Computed values

## In5GaTe6 (indium gallium telluride), sheet
optB86b-vdW results
computed VBM–CBM gap: 1.3 eV